First-principles data

According to PBEsol on r2SCAN+rVV10 geometries, an isolated slab with 6 metal-atom layers built from bulk ferroelectric Pca21 Hf0.5Zr0.5O2 in the (111) orientation (polar axis c, Hf and Zr in alternate planes, with 1 × (OH⁻ added on the positive face and H⁺ added on the negative face), doped with 2 Gd for Hf and 1 O vacancy per 45 Å² cell, dopants in the middle layers) (remark: not checked against measurements; the doped film is only metastable) has an energy of solution of bixbyite Gd2O3 with formation of monoclinic HfO2 of 0.169 eV per Gd.